Task: estimate the transition-state theory on rev-vdW-DF2//r2SCAN+rVV10 result for the reaction HfCl3* → HfCl2* + Cl* (further dissociation; following HfCl4 → HfCl3* + Cl*; the grafted Hf is bonded to three O of the surface) on bare α-Al₂O₃ surface with (0001) orientation (1.37 nm² simulation cell) (remark: not checked against measurements; a lower path may exist).
Answer: log10 of the rate constant of crossing the barrier in s⁻¹ (from the start of the path, 100 °C) -16.9, log10 of the rate constant of crossing the barrier in s⁻¹ (from the start of the path, 200 °C) -10.7, log10 of the rate constant of crossing the barrier in s⁻¹ (from the start of the path, 300 °C) -6.6 and log10 of the rate constant of crossing the barrier in s⁻¹ (from the start of the path, 400 °C) -3.7

Task: estimate the optB88-vdW//r2SCAN+rVV10 result for the reaction [C6H6N]* + MoCl5 → Cl* + [C6H6N]MoCl4 at a full inhibitor layer of aniline (bound by aniline + OH* → C6H6N* + H2O; 4.2 per nm²) on amorphous HfO2 with 6.7 OH per nm² (1.19 nm² cell) (remark: not checked against measurements; from a constrained structure, not a true saddle; one patch of a glass that a learned potential made).
Answer: transition-state energy (relative to the separated reactants) 0.20 eV